Calculated properties

tricarbonyl(1,3-cyclohexadiene)ruthenium adsorbed on amorphous SiO2 with 4.1 Si-CH3 per nm², intact molecule, surface coverage 0.69 nm^-2 | RPBE-D3//r²SCAN+rVV10 (remark: not checked against measurements; one small patch, and a learned potential made the glass) | adsorption energy (negative if bound) -0.63 eV
NMe3 adsorbed on hydroxylated α-Al2O3(0001), with 15.3 bridging OH per nm², intact molecule, surface coverage 0.73 nm^-2 | RPBE-D3//r²SCAN+rVV10 (remark: not checked against measurements) | adsorption energy (negative if bound) -0.66 eV
SiH3(NMe2) adsorbed on hydroxylated monoclinic HfO2(-111), with 2.3 terminal OH and 2.3 bridging OH per nm², intact molecule, surface coverage 0.76 nm^-2 | rev-vdW-DF2//r²SCAN+rVV10 (remark: not checked against measurements) | adsorption energy (negative if bound) -1.10 eV